InI2F (Cmcm)
functional: r2SCAN+rVV10
density ρ: 4.22 g/cm³
ΔE vs. competing phases: 86 meV/atom
cohesive energy: 2.88 eV per atom

Ir2ZnGe3 (Pn-3m)
functional: r2SCAN
volume: 16.9 Å³/atom

BiSn2Te2 (I4/mmm), temperature: 800
functional: PET-MAD
CTE anisotropy Δα (max − min over a, b and c) between 300 K and 800 K, from MD using a universal MLIP: 0.7 ×10⁻⁶ K⁻¹

rock-salt HfN (Fm-3m)
functional: r2SCAN
lowest plasma energy Ep over electric-field directions: 9.33 eV
solar absorptance of a flat surface: 8 %
plasmonic figure of merit −ε′/ε″ at 633 nm: 10.89
power reflection coefficient at 633 nm: 96 %
visible light transmittance of a film 10 nm thick: 59 %